Computed values

compound & symmetry & functional & result \\
\hline
SmMo$_{2}$O$_{7}$F & P2/c, #13 & DFT (r2SCAN) & hole effective mass at 2° from the a axis 1.4 m₀; m$_{h}$* (2° from c*) 6.5 m₀; hole eff. mass (b direction) 19 m₀ \\
AlNbO$_{4}$ (aluminum niobium oxide) & C2/m, #12 & DFT (r2SCAN) & hole eff. mass (b direction) 5.6 m₀; m$_{h}$* (∥ a) 7.0 m₀ \\
Sr3GaHO4 & I4/mcm & DFT (r2SCAN) & basal-plane hole effective mass 1.3 m₀; effective mass of holes in the c direction 1.4 m₀ \\
Ca$_{3}$SbAs & Cmce, #64 & r2SCAN+rVV10 & m$_{h}$* (∥ a) 0.26 m₀; hole eff. mass (b direction) 1.2 m₀; effective mass of holes in the c direction 2.4 m₀ \\